DFT results

We ran PBE+U on CuPVO4 (space group P21/c) and found that its magnetization M is 0.00 Bohr magnetons per atom.
We ran DFT-PBE on Pt2NCl (space group P42, no. 77) (at the lattice parameters of Pd2NCl) and found that its average nearest-neighbor distance ⟨dNN⟩ is 1.994 angstrom and its first-shell ⟨d⟩ at the Pt site is 1.895 angstrom.
We ran DFT-PBEsol on TaMnNiAl (space group F-43m) and found that its formation enthalpy is -0.32 eV atom⁻¹.
When Mg2SiCO6 (space group R32, no. 155) is calculated with HSE06@PBE, the calculated min. direct gap is 6.343 eV.
We ran DFT-PBEsol on B20 cobalt monosilicide (biaxially strained by +1.5% in the (111) plane) and found that its strain energy Es is 6.552 meV/atom and its average in-plane normal stress (+ tensile, − compressive) is 6.554 GPa.
When strontium lead zirconium oxide (SrPbZr2O6) (space group Pmm2, no. 25) (uniaxial strain ε = +0.5% along [010]) is calculated with SevenNet-l3i5 (machine-learned potential), the strain energy Es is 0.222 meV/atom and the uniaxial stress (+ tensile, − compressive) is 0.926 GPa.
We ran DFT (LDA) on Pb2SSe (space group Amm2) (remark: without LO-TO splitting) and found that its highest optical phonon frequency at Γ is 214 cm⁻¹.
We ran DFT-PBEsol on ZrSiO4 (zirconium(IV) silicate) (space group P-4m2, no. 115) and found that its volumetric mass density is 5.066 g cm⁻³, its average nearest-neighbor distance ⟨dNN⟩ is 1.887 angstrom, its lattice constant a is 3.324 angstrom, its unit-cell edge length c is 5.437 angstrom and its average Si-site bond length (4 nearest neighbors) is 1.822 angstrom. Experimentally, ZrSiO4 (zircon, I41/amd) has a density of 4.68 g/cm³ (298 K, approximate).